{"formula": "CdMg4O6Zn", "sg": "P-3m1, trigonal", "case": "[11-20] axis strained by +2%, remaining dimensions unchanged", "xc": "DFT-PBEsol", "mean nearest-neighbour (NN) spacing [Å]": 2.133, "shortest O–X distance (X in the first shell) [Å]": 2.103, "longest O–X distance (X = first-shell neighbor) [Å]": 2.334}
{"formula": "Pb3Si2Sn3", "sg": "P3m1, trigonal", "case": "[1-100] axis strained by +2%, remaining dimensions unchanged", "xc": "DFT-PBE", "mean nearest-neighbour (NN) spacing [Å]": 2.776, "shortest Si–X distance (X in the first shell) [Å]": 2.666, "longest Si–X distance (X = first-shell neighbor) [Å]": 2.817}
{"formula": "WMo3N4", "sg": "P-6m2", "case": "+2.25% shear strain between [11-20] and [1-100]", "xc": "DFT-PBE", "mean nearest-neighbour (NN) spacing [Å]": 2.154, "shortest N–X distance (X in the first shell) [Å]": 2.131, "longest N–X distance (X = first-shell neighbor) [Å]": 2.261}
{"formula": "CGe2Pb", "sg": "R3m, rhombohedral", "case": "lattice fixed to that of SnGe2C", "xc": "DFT-PBEsol", "mean nearest-neighbour (NN) spacing [Å]": 2.147, "⟨d⟩ from the Pb site to its 3 NNs [Å]": 2.298}
{"formula": "Li2O6TaV", "sg": "R3, rhombohedral", "case": "[0001] axis strained by +3%, remaining dimensions unchanged", "xc": "DFT-PBE", "mean nearest-neighbour (NN) spacing [Å]": 1.863, "shortest Ta–X distance (X in the first shell) [Å]": 1.877, "longest Ta–X distance (X = first-shell neighbor) [Å]": 1.877}
{"formula": "ordered Zr0.25Ti0.75N", "sg": "Cmmm, orthorhombic", "case": "[100] axis strained by +3%, remaining dimensions unchanged", "xc": "DFT-r2SCAN", "mean nearest-neighbour (NN) spacing [Å]": 2.152, "shortest Zr–X distance (X in the first shell) [Å]": 2.173, "longest Zr–X distance (X = first-shell neighbor) [Å]": 2.276}
{"formula": "ordered GaTe0.25Se0.75", "sg": "P2/m, monoclinic", "case": "+4.5% equibiaxial strain in (001), other strain components zero", "xc": "r²SCAN+D3(BJ)", "mean nearest-neighbour (NN) spacing [Å]": 2.499, "shortest Te–X distance (X in the first shell) [Å]": 2.666, "longest Te–X distance (X = first-shell neighbor) [Å]": 2.691}
{"formula": "orthorhombic Ca2Si", "case": "+3.6% [100]/[010] shear strain", "xc": "DFT-PBEsol", "mean nearest-neighbour (NN) spacing [Å]": 2.987, "shortest Ca–X distance (X in the first shell) [Å]": 2.938, "longest Ca–X distance (X = first-shell neighbor) [Å]": 3.263}
{"formula": "Cu2H", "sg": "C2/m, monoclinic", "case": "lattice fixed to that of V2H", "xc": "DFT-PBE", "mean nearest-neighbour (NN) spacing [Å]": 1.827, "average distance from the Cu site to its first coordination shell [Å]": 1.827}
{"formula": "Hf2O16Si4SnZr", "sg": "Immm, orthorhombic", "case": "-3.6% equibiaxial strain in (001), other strain components zero", "xc": "DFT-PBE", "mean nearest-neighbour (NN) spacing [Å]": 1.813, "shortest Hf–X distance (X in the first shell) [Å]": 2.016, "longest Hf–X distance (X = first-shell neighbor) [Å]": 2.035}
{"formula": "GeO5W", "sg": "Pmn21, orthorhombic", "case": "lattice fixed to that of SnWO5", "xc": "DFT-PBE", "mean nearest-neighbour (NN) spacing [Å]": 1.902, "⟨d⟩ from the Ge site to its 5 NNs [Å]": 2.010}
{"formula": "CdSb2Sn", "sg": "R3m, rhombohedral", "case": "[1-100] axis strained by +1.5%, remaining dimensions unchanged", "xc": "DFT-PBEsol", "mean nearest-neighbour (NN) spacing [Å]": 2.796, "shortest Sb–X distance (X in the first shell) [Å]": 2.747, "longest Sb–X distance (X = first-shell neighbor) [Å]": 2.941}
{"formula": "SSeW", "case": "isolated sheet", "xc": "DFT-PBEsol", "mean nearest-neighbour (NN) spacing [Å]": 2.455, "vertical distance between the top and bottom atoms [Å]": 3.343, "a-axis lattice constant [Å]": 3.172, "⟨d⟩ from the W site to its 6 NNs [Å]": 2.481}
{"formula": "HfTiV2Si4", "sg": "Pm", "case": "+1.5% shear strain between [100] and [010]", "xc": "DFT-PBEsol", "mean nearest-neighbour (NN) spacing [Å]": 2.450, "shortest Ti–X distance (X in the first shell) [Å]": 2.570, "longest Ti–X distance (X = first-shell neighbor) [Å]": 2.800}
{"formula": "Ba2O9SrTi3", "sg": "Cmm2, orthorhombic", "case": "-3.6% equibiaxial strain in (010), other strain components zero", "xc": "DFT-PBEsol", "mean nearest-neighbour (NN) spacing [Å]": 2.082, "shortest O–X distance (X in the first shell) [Å]": 1.926, "longest O–X distance (X = first-shell neighbor) [Å]": 1.953}
{"formula": "HfTi2Nb2N5", "sg": "R3m", "case": "+2% uniaxial strain along [0001], other dimensions held", "xc": "DFT-PBE", "mean nearest-neighbour (NN) spacing [Å]": 2.196, "shortest Nb–X distance (X in the first shell) [Å]": 2.220, "longest Nb–X distance (X = first-shell neighbor) [Å]": 2.243}
{"formula": "cubic perovskite AgO3Ta", "case": "lattice fixed to that of KTaO3", "xc": "DFT-PBEsol", "mean nearest-neighbour (NN) spacing [Å]": 2.160, "⟨d⟩ from the Ag site to its 12 NNs [Å]": 2.821}
{"formula": "MoO9ReW", "sg": "P2/m, monoclinic", "case": "lattice fixed to that of CrWMoO9", "xc": "DFT-PBEsol", "mean nearest-neighbour (NN) spacing [Å]": 1.859, "⟨d⟩ from the Re site to its 6 NNs [Å]": 1.846}
{"formula": "AsCrSe4", "case": "isolated sheet, -3% in-plane biaxial strain", "xc": "DFT-PBEsol", "mean nearest-neighbour (NN) spacing [Å]": 2.446, "vertical distance between the top and bottom atoms [Å]": 3.042, "shortest Cr–X distance (X in the first shell) [Å]": 2.424, "longest Cr–X distance (X = first-shell neighbor) [Å]": 2.440}
{"formula": "ordered Sn0.25Si0.75", "sg": "P-4m2, tetragonal", "case": "lattice fixed to that of GeSi3", "xc": "DFT-PBEsol", "mean nearest-neighbour (NN) spacing [Å]": 2.336, "⟨d⟩ from the Sn site to its 4 NNs [Å]": 2.463}
{"formula": "SSeSn", "sg": "C2/m, monoclinic", "case": "[010] axis strained by +1%, remaining dimensions unchanged", "xc": "PBE+D3(BJ)", "mean nearest-neighbour (NN) spacing [Å]": 2.636, "shortest S–X distance (X in the first shell) [Å]": 2.595, "longest S–X distance (X = first-shell neighbor) [Å]": 2.623}
{"formula": "Ti7NiSi8", "sg": "Pm", "case": "+2.4% biaxial strain in the (001) plane, other dimensions held", "xc": "DFT-r2SCAN", "mean nearest-neighbour (NN) spacing [Å]": 2.488, "shortest Ti–X distance (X in the first shell) [Å]": 2.514, "longest Ti–X distance (X = first-shell neighbor) [Å]": 2.844}
{"formula": "O3SiZn", "sg": "Imm2, orthorhombic", "case": "+2% equibiaxial strain in (010), other strain components zero", "xc": "DFT-PBEsol", "mean nearest-neighbour (NN) spacing [Å]": 1.859, "shortest O–X distance (X in the first shell) [Å]": 1.812, "longest O–X distance (X = first-shell neighbor) [Å]": 2.036}
{"formula": "SSb6Te8", "case": "isolated sheet, +0.8% in-plane biaxial strain", "xc": "DFT-PBEsol", "mean nearest-neighbour (NN) spacing [Å]": 2.980, "vertical distance between the top and bottom atoms [Å]": 7.219, "shortest Sb–X distance (X in the first shell) [Å]": 2.929, "longest Sb–X distance (X = first-shell neighbor) [Å]": 3.124}
{"formula": "AsBiS2", "sg": "P3m1, trigonal", "case": "lattice fixed to that of BiAsSe2", "xc": "PBE+D3(BJ)", "mean nearest-neighbour (NN) spacing [Å]": 2.714, "average distance from the S site to its first coordination shell [Å]": 2.841}
{"formula": "ordered Sc0.5In0.5N", "sg": "R-3m, rhombohedral", "case": "-2.4% equibiaxial strain in (0001), other strain components zero", "xc": "DFT-PBEsol", "mean nearest-neighbour (NN) spacing [Å]": 2.224, "shortest In–X distance (X in the first shell) [Å]": 2.282, "longest In–X distance (X = first-shell neighbor) [Å]": 2.282}
{"formula": "MgO4SnZn2", "sg": "Cm, monoclinic", "case": "[001] axis strained by +4.5%, remaining dimensions unchanged", "xc": "rev-vdW-DF2", "mean nearest-neighbour (NN) spacing [Å]": 2.041, "shortest Sn–X distance (X in the first shell) [Å]": 2.145, "longest Sn–X distance (X = first-shell neighbor) [Å]": 2.348}
{"formula": "CMoNZr", "sg": "P3m1, trigonal", "case": "+2.25% [11-20]/[1-100] shear strain", "xc": "DFT-PBE", "mean nearest-neighbour (NN) spacing [Å]": 2.228, "shortest N–X distance (X in the first shell) [Å]": 2.233, "longest N–X distance (X = first-shell neighbor) [Å]": 2.324}
{"formula": "Bi2LaLi3", "sg": "P-3m1, trigonal", "case": "+2% equibiaxial strain in (0001), other strain components zero", "xc": "DFT-PBEsol", "mean nearest-neighbour (NN) spacing [Å]": 2.958, "shortest La–X distance (X in the first shell) [Å]": 3.339, "longest La–X distance (X = first-shell neighbor) [Å]": 3.813}
{"formula": "MoNbPt6", "sg": "P-6m2, hexagonal", "case": "lattice fixed to that of NbMoCo6", "xc": "DFT-r2SCAN", "mean nearest-neighbour (NN) spacing [Å]": 2.501, "⟨d⟩ from the Pt site to its 12 NNs [Å]": 2.528}
{"formula": "HfRu2Y", "sg": "P4/mmm, tetragonal", "case": "lattice fixed to that of ScHfRu2", "xc": "DFT-PBE", "mean nearest-neighbour (NN) spacing [Å]": 2.766, "⟨d⟩ from the Y site to its 8 NNs [Å]": 2.854}
{"formula": "TiNi5", "sg": "F-43m", "case": "on the lattice of ZrNi5", "xc": "DFT (LDA)", "mean nearest-neighbour (NN) spacing [Å]": 2.438, "⟨d⟩ from the Ti site to its 16 NNs [Å]": 2.742}